DFT results

* amorphous Ga-Zn-O with Ga:Zn = 1:2, Zn atom (bonded to 4 O; 2.96 Å from the defect) at an O vacancy with one H 3.9 Å away (charge -1; as H on metal; the missing O was bonded to 1 Ga and 3 Zn; the metals nearest to the vacant site are Zn at 1.5 Å, Zn at 1.6 Å, Zn at 1.8 Å, Zn at 2.0 Å and Zn at 3.3 Å): LAK on r2SCAN geometries (remark: such values missed their lab check; a learned potential made the glass; metals trap two of the electrons, and in HSE06 such forms are almost never as stable as charge +1) C_Q (e²qQ/h) of ⁶⁷Zn 20.8 MHz
* amorphous In-Ga-Zn oxide (In:Ga:Zn = 1:1:2), In atom (with a share of the trapped electrons; neighbours O at 2.12, 2.16, 2.30 and 2.32 Å; nearest metal Ga at 2.66 Å; 1.63 Å from the defect) at an O vacancy holding one H (charge -1; as H on metal; the missing O was bonded to 1 In, 1 Ga and 2 Zn; nearest metals In at 1.6 Å, Ga at 1.6 Å, Zn at 2.5 Å, Ga at 2.9 Å and Zn at 2.9 Å): r²SCAN (remark: such values missed their lab check, which had only other elements; a learned potential made the glass; metals trap two of the electrons, and in HSE06 such forms are almost never as stable as charge +1; the sign means little, as η is near 1) QCC C_Q for In-115 196 MHz, EFG tensor asymmetry 0.82
* zircon-type ZrSiO₄, P at the Si position (P(Si)), spin state with total moment 1 μB for defect charge 0 and 0 μB for defect charge -1, metastable form of the defect at charge 0: HISS (remark: one charge is never the lowest (negative U); it has rearranged away from the named sites; a lower electronic state was found; such values missed their lab check) Franck–Condon relaxation energy in charge state 0 after a vertical transition from charge state -1 3.09 eV, Franck–Condon relaxation energy in charge state -1 after a vertical transition from charge state 0 2.43 eV
* AlF₃ + SiHCl → Al(SiHClF)F₂ (insertion, gas phase): ωB97X-D3(BJ) internuclear separation of the reacting Al–F bond in the first reactant 1.64 Å, Mayer bond order in reactant 1 of the Al–F bond involved in the reaction 1.15, atomic charge of Al in the first reactant from Hirshfeld population analysis 0.86 e
* amorphous In-Ga-O with In:Ga = 1:5, O atom (neighbours Ga at 1.87 Å (which has 4 O), Ga at 1.88 Å (4 O), Ga at 1.97 Å (4 O); 1.99 Å from the defect) at an O vacancy (charge +2; the missing O was bonded to 1 In and 2 Ga; nearest metals Ga at 2.1 Å, Ga at 2.3 Å, In at 2.4 Å, Ga at 3.1 Å and Ga at 3.2 Å), spectral broadening 1 eV, measured ZnO peak used as the energy calibration standard: r2SCAN with half a core hole (remark: such values missed their lab check; a learned potential made the glass; includes a lasting rearrangement of the glass) onset energy of the oxygen K-edge NEXAFS spectrum at the 0.25 Mb level 533.03 eV, centroid energy of the O K-edge absorption spectrum between 528 and 548 eV 539.44 eV, energy of the 1st of 2 peaks in the oxygen K-edge X-ray absorption spectrum 534.9 eV, O K-edge photoabsorption peak location (no. 2 of 2) 541.1 eV
* H interstitial in amorphous In-Si-O (In:Si = 5:1), mean across samples: HSE06 + transition-state theory with r2SCAN prefactors (remark: a learned potential made the glass; the activation energy is too high, to judge by measurements on In-Ga-Zn oxides) common logarithm of the defect's diffusion coefficient in cm² s⁻¹, charge state +1, 100 °C -19.2, common logarithm of the defect's diffusion coefficient in cm² s⁻¹, charge state +1, 200 °C -15.4, common logarithm of the defect's diffusion coefficient in cm² s⁻¹, charge state +1, 300 °C -13.0, common logarithm of the defect's diffusion coefficient in cm² s⁻¹, charge state +1, 400 °C -11.2
* perfect crystal of CsCl-type RuAl, tension normal to (111) at 0 K, lateral lattice fixed, no shear, smallest cell so no slip is possible, tensile stress positive: GGA-PBEsol axial stress at an applied strain of 33.75% 32.9 GPa, axial stress at an applied strain of 34.5% 32.9 GPa, axial stress at an applied strain of 36% 32.8 GPa, axial stress at an applied strain of 39% 32.7 GPa, axial stress at an applied strain of 42% 32.4 GPa
* α-quartz silica, C at the O position neighboring an interstitial Cu atom (C(O)–Cuᵢ), spin state with total moment 1 μB for defect charge 0 and 0 μB for defect charge -1, metastable form of the defect at charge 0: r²SCAN (remark: one vibration describes it poorly; such barriers missed their lab check, and real ones can be far lower) classical barrier to electron trapping by the defect in charge state 0, from configuration-coordinate curves 1.99 eV, ΔEb for e⁻ capture (Marcus), initial charge state 0 0.76 eV, ΔEb for h⁺ capture (Marcus), initial charge state -1 1.27 eV
* Co on Mo's site beside O on S's site in free-standing monolayer 2H-MoS2: r2SCAN+rVV10 (remark: such values missed their lab check) (1−/2−) double acceptor level above the valence band 2.22 eV, (1−/2−) double acceptor level below the conduction band -0.45 eV, CTL (-1/-2) w.r.t. vacuum -3.94 eV
* elementary step CH₃CHCHCH₂* + * → CH₂CHCHCH₂* + H* on Rh(100): rev-vdW-DF2 r(C···H) of the scissile bond in the transition structure 1.36 Å, imaginary frequency of the transition state (magnitude, rigid slab) 479 cm-1, net QTAIM charge on the adsorbate in the transition state -0.09 e, ZPE difference between transition state and initial state -0.12 eV
* an O vacancy near the interface of orthorhombic HfO2(100) on amorphous Al2O3, 5.1 Å into the amorphous Al2O3 from interface 2, at a site bonded to 3 Al: HSE (remark: one site in one model) spin-only total magnetic moment of the supercell, charge state +1 1 μ_B, shortest Al–Al internuclear distance across the vacancy with defect charge q = +1 3.20 Å, largest local magnetic moment by Hirshfeld analysis, on Al, charge state +1 0.45 μ_B
* B4 zinc oxide, Na at the Zn position neighboring Na at the Zn position (Na(Zn)–Na(Zn)), global-minimum configuration found for each charge state: HSEsol (remark: not checked against measurements) relaxation volume in charge state -1 with the Fermi level at the valence band maximum 11.3 Å³, relaxation volume for q = -1, EF at the CBM 8.9 Å³, rate of change of the formation energy with equibiaxial tensile strain in (001), charge -1, Fermi level at the top of the valence band -142 meV/%, dE_f/dε (uniaxial stress ∥ [100], tensile ε > 0, q = -1, EF = E_VBM) -39 meV/%
* WSi₂N₄/WSi₂N₄ bilayer at 0° twist in AbBcBbA BcCaCcB registry, in-plane lattice strained -4% along both axes, site letters run upward, cations lowercase and anions uppercase: optB86b-vdW (remark: not checked against measurements) van der Waals gap (distance between facing atomic planes) 2.988 Å, dipole potential step (upper vacuum relative to lower vacuum) 87.7 mV, frequency of the shearing vibration between rigid layers 13.1 cm-1, rigid-layer breathing mode frequency 27.3 cm-1, site-averaged interlayer electrostatic potential difference φ_upper − φ_lower 85.1 mV
* amorphous In-Ga-Zn oxide (In:Ga:Zn = 4:1:1), O atom (neighbours In at 2.17 Å (which has 6 O), In at 2.19 Å (6 O), In at 2.35 Å (6 O), In at 2.40 Å (5 O); 3.86 Å from the defect) at an O vacancy (charge 0; the missing O was bonded to 4 In; nearest metals In at 1.8 Å, In at 2.0 Å, In at 2.4 Å, In at 2.7 Å and In at 3.6 Å), 1 eV broadening, energy scale calibrated to ZnO's measured peak: r2SCAN with half a core hole (remark: such values missed their lab check; a learned potential made the glass; it may ionize in a larger cell) onset energy of the oxygen K-edge NEXAFS spectrum at the 0.25 Mb level 530.95 eV, centroid energy of the O K-edge absorption spectrum between 528 and 548 eV 537.54 eV, energy of the 1st of 2 peaks in the oxygen K-edge X-ray absorption spectrum 533.2 eV, O K-edge photoabsorption peak location (no. 2 of 2) 536.9 eV
* crystalline LaF₃ (P-3c1), etch reaction LaF3(s) + 3 Hacnac(g) → La(acnac)3(g) + 3 HF(g) (acnac = 4-iminopent-2-en-2-olate): r2SCAN+rVV10 overall energy of reaction per atom etched 5.08 eV
* the gas-phase ligand exchange NbHF4 + BH3 → NbH2F3 + BH2F: ωB97X-D3(BJ) distance between the newly bonded Nb and H atoms in the first product 1.73 Å, Mayer bond index for the Nb-H bond formed in the first product 0.98, Hirshfeld partial charge on the Nb atom of the first product 0.95 e, newly formed B–F bond distance in product 2 1.32 Å, Mayer bond order (MBO) of the newly formed B–F bond in the second product 1.21, Hirshfeld charge at the B center of the second product 0.26 e
* single zirconium adatom at a close-packed step of Pt(100): r2SCAN+rVV10 (remark: this method missed its lab check on barriers; the adatom is metastable, as it's lower once it enters or rearranges the surface) Ea for hopping along the step foot 0.829 eV
* C in fcc Au: grain-boundary diffusion, Σ9 (221)[11̄0] symmetric tilt: r²SCAN (remark: this method missed its lab check) segregation energy from the Au lattice interior, most stable bulk site as reference (negative = stable segregation) -0.58 eV
* a-In₂O₃, O atom (bonded to 4 In; 2.30 Å from the defect) at an O vacancy (charge +2; the missing O was bonded to 4 In; nearest metals In at 2.1 Å, In at 2.1 Å, In at 2.6 Å, In at 3.0 Å and In at 3.5 Å): r²SCAN (remark: not checked against measurements; a learned potential made the glass; without the cell's charged background, about 0.2 eV higher per unit of positive charge; with the core hole its sign may differ) initial-state contribution to the O 1s binding energy shift from the average over O atoms in the defect-free film 0.48 eV, O 1s binding energy shift in the initial-state approximation, relative to the same atom without the defect 0.44 eV
* decomposition of Si₃H₈* to SiH₃SiH₂SiH₂* + H* over silicon-terminated Mo₃Si(110) with preadsorbed bromine (7.4 atoms/nm²), A = 1.35 nm²: r2SCAN+rVV10//rev-vdW-DF2 (remark: not checked against measurements; it may split as it lands) ΔrE for separately adsorbed species 0.24 eV
* gas-phase protolysis MoH2(EtCp)2 + N2H4 → MoH(NH2NH)(EtCp)2 + H2: PW6B95-D3(BJ)//ωB97X-D3(BJ) (remark: the same calculation in ωB97M-V missed its lab check on activation energies) enthalpy barrier at 298 K with respect to the free reactants on the singlet potential energy surface 236.9 kJ mol⁻¹
* polar orthorhombic Hf₀.₅Zr₀.₅O₂ (No. 29) with 3.12% of the anions replaced by N and 1.56% of the O sites vacant to balance charge, polar-phase (001) in-plane lattice, ε∥ = 0%, this phase in its lowest-energy epitaxial orientation, single quasirandom Hf₁₆Zr₁₆O₆₁N₂ supercell: HSE06 on r2SCAN+rVV10 geometries (remark: not checked against measurements) relative energy with respect to the ferroelectric Pca2_1 film 0.0 meV per formula unit
* amorphous In-Zn oxide (In:Zn = 2:1), O atom (neighbours Zn at 1.90 Å (which has 4 O), In at 2.05 Å (5 O), In at 2.13 Å (5 O), Zn at 2.46 Å (5 O)), defect-free, quenched sample 8, 1 eV broadening, energy scale calibrated to ZnO's measured peak: r2SCAN with a full core hole (remark: such values missed their lab check; a learned potential made the glass) onset energy of the oxygen K-edge NEXAFS spectrum at the 0.25 Mb level 531.54 eV, centroid energy of the O K-edge absorption spectrum between 528 and 548 eV 538.42 eV, energy of the 1st of 3 peaks in the oxygen K-edge X-ray absorption spectrum 532.9 eV, O K-edge photoabsorption peak location (no. 2 of 3) 534.6 eV, position of the 3rd of 3 oxygen K-edge X-ray absorption peaks 538.2 eV
* SiO₂/Si(001) stack compressed biaxially by 1.5%, Si vacancy (charge +1; spin moment 1 μB; 2.1 Å into the Si from the interface; nearest its centre are Si at 1.3 Å, Si at 2.0 Å and O at 2.2 Å) in a stack: PBEsol on HSE06 geometries (remark: atoms' shifts narrowly missed their lab check; one small model of the interface) change in initial-state Si 2p binding energy caused by the defect at one atom 1.3 Å from its centre 1.20 eV, change in initial-state Si 2p binding energy caused by the defect at one atom 2.0 Å from its centre 0.54 eV, change in initial-state O 1s binding energy caused by the defect at one atom 2.2 Å from its centre 0.52 eV, defect-induced Si 2p BE shift without final-state effects (mean of 2 atoms 2.5 Å from the defect center) 0.05 eV, change in initial-state O 1s binding energy caused by the defect at one atom 2.9 Å from its centre 0.43 eV, change in initial-state Si 2p binding energy caused by the defect at one atom 3.3 Å from its centre 0.51 eV